Crystal & Symmetry & Functional & Result \\
\hline
BaCl$_6$Re & #148 & r2SCAN+rVV10 & in-plane (ab) electron effective mass 4.8 m₀; effective mass of electrons along the crystallographic c axis 3.5 m₀ \\
RhPSe & Pca21 & r²SCAN & effective mass of electrons along the crystallographic c axis 0.34 m₀; electron effective mass along [100] 0.44 m₀; m$_e$* along b 0.67 m₀ \\